Be2SiC2 [P63mc] by r²SCAN -> E_f 0.04 eV atom⁻¹
TiNb3V7Mo [P3m1] by isotropic Eliashberg theory in r²SCAN -> isotropic Eliashberg Tc (r2SCAN, SOC-corrected where applicable) 0.6 K